DFT results

HSE run on CoPt3(11-20) [R-3m], d_slab = 5.4 Å finished: work function Φ = 5.18 eV
GGA-PBEsol run on TiMo3, (010) slab, thickness ≈ 9 Å, indexed as {110} in the underlying cubic cell finished: work function Φ = 4.58 eV
rev-vdW-DF2 run on Bi6Se4S2Te3 [Cm] finished: formation enthalpy = -0.31 eV per atom
MS-B86bl run on CrPt2Al4 [C2/m], point defect Ge_Al (11-fold site), on 1 of 24 sublattice sites (remark: doubtful: it includes the strain energy of another functional's geometry) finished: substitution energy = 1.14 eV
HSE run on Ni7Zn3 [C2/m], (010) surface, 3.6 Å film finished: calculated energy band gap = 0.00 eV
SOGGA run on Ti2PdCu2Zn2 [R-3m], neutral point defect Pd_Zn, supercell of 28 atoms finished: DOS near EF (about ±0.4 eV) = 0.666 states/eV per atom, spin polarisation in the vicinity of the Fermi level = 2.50 %, net μ_spin per cell = 3.991 Bohr magnetons, largest on-site spin moment = 0.437 Bohr magnetons
GGA-PBEsol run on Hf5Sn4 [P63/mcm], point defect Bi_Sn (8-fold site), on 1 of 16 sublattice sites finished: DOS near EF (about ±0.4 eV) = 0.494 states/eV per atom
HSEsol run on Ta3Ni2(110) [I4/mmm], d_slab = 8.9 Å (remark: doubtful: it includes the strain energy of another functional's geometry) finished: surface energy = 2.83 J/m^2
PET-OMat-S (machine-learned potential) run on SnHf2MoS8 [C2/m], neutral point defect Va_Hf, relative to the pure elements, supercell of 24 atoms finished: formation enthalpy = 6.66 eV
r²SCAN run on Nb2O3 [R-3], (0001) surface, 9.6 Å film finished: E_vac − E_CBM = 4.44 eV
r²SCAN run on GaAlN2 [Cm], neutral point defect Va_N (site 2 of 6), supercell of 36 atoms finished: net μ_spin per cell = 0.999 Bohr magnetons, largest on-site spin moment = 0.172 Bohr magnetons
optB88-vdW run on Ta3NbC [C2/m] (remark: doubtful: it includes the strain energy of another functional's geometry) finished: formation enthalpy = -0.34 eV per atom
PBEsol+DMFT run on Mn4N [Pm-3m], point defect Bi_Mn (12-fold site), dopant: Bi, 6.25% finished: maximum long-time d-shell magnetic moment in the paramagnetic phase = 2.356 Bohr magnetons, maximum instantaneous local moment of a d shell = 3.004 Bohr magnetons
r2SCAN+D4 run on Al6C3N2 [R-3m], point defect F_C (6-fold site), on 1 of 12 sublattice sites finished: substitution energy = -0.19 eV
N12 run on Mg2HgZnSe4(100) [I-42m], d_slab = 8.9 Å finished: calculated direct gap Eg,dir = 1.183 eV
EAM (force field) run on Mo3W [Fm-3m] finished: K0 = 300 GPa
r²SCAN run on Mg4AlSn [P4/mmm], (101) surface, 11.6 Å film finished: avg. NN distance rNN = 2.841 Å, height difference between the highest and lowest nuclei in the film = 9.161 Å, minimum atomic pair distance r_min = 2.781 Å
SOGGA run on Ca2AgAl7 [P-4m2], point defect Cu_Ag, on 1 of 4 sublattice sites finished: DOS near EF (about ±0.4 eV) = 0.275 states/eV per atom
vdW-DF2 run on H2MnAsO5 [C2/c], neutral Mn vacancy, 36-atom cell, from the pure elements (remark: not the ground state; doubtful: it includes the strain energy of another functional's geometry) finished: formation enthalpy = 5.40 eV
r2SCAN+SOC run on V8Ru(101) [I4/mmm], d_slab = 8.4 Å (remark: doubtful: it includes the strain energy of another functional's geometry) finished: surface energy = 2.98 J/m^2
GGA-PBEsol run on Ra2TeF2(101) [I4/mmm], d_slab = 8.5 Å finished: surface energy = 0.47 J/m^2
GGA-PBEsol run on Sn2Ge2Si9C [Cm] finished: Voigt–Reuss–Hill shear modulus = 53.09 GPa, Hill-averaged Young's modulus = 131.2 GPa, maximum zone-centre phonon frequency ω_max of the modelled cell = 684.7 cm⁻¹, E_mix (ref. Ge4Si9C and Sn4Si9C, both Cm) = 5.606 meV atom⁻¹, Poisson's ratio (Voigt–Reuss–Hill average) = 0.236, longitudinal wave velocity of the polycrystalline aggregate = 6.344 km/s
PET-OMAD-S (machine-learned potential) run on Al2Ga4P5As [P1] finished: volume per atom = 20.6 A^3/atom
HSE12s run on o-ErMnO3 finished: largest on-site spin moment = 3.400 Bohr magnetons
HSE run on RuCoCu2(110) [P4/mmm], d_slab = 5.3 Å finished: DOS near EF (about ±0.2 eV) = 0.336 states/eV per atom, spin polarisation in the vicinity of the Fermi level = -10.93 %, largest on-site spin moment = 2.158 Bohr magnetons
r2SCAN+rVV10 run on CuIn2Se3Cl [P1], neutral point defect Va_In (site 2 of 2), supercell of 35 atoms finished: net μ_spin per cell = 1 Bohr magnetons, largest on-site spin moment = 0.268 Bohr magnetons
r2SCAN+D3(BJ)-ATM+SOC run on YRu2Zn2C [P4/mmm], neutral point defect Zn_i, supercell of 24 atoms finished: DOS near EF (about ±0.4 eV) = 0.371 states/eV per atom
r²SCAN run on ScInS2(11-20) [R-3m], d_slab = 5.5 Å finished: surface energy = 0.78 J/m^2
r²SCAN run on V3Co7(100) [C2/m], d_slab = 12.4 Å (remark: doubtful) finished: work function Φ = 3.94 eV
DFT-LDA run on InSiTe3 [P-31m], point defect Tl_Si, on 1 of 6 sublattice sites finished: calculated E_gap (HOMO-LUMO) = 0.000 eV
PET-OMAD-S (machine-learned potential) run on Li2CuSbS4 [Pc] finished: formation enthalpy = -0.65 eV per atom
rev-vdW-DF2 run on RbAg3Te2 [C2/m], (110) surface, 8.7 Å film finished: E_vac − E_CBM = 3.15 eV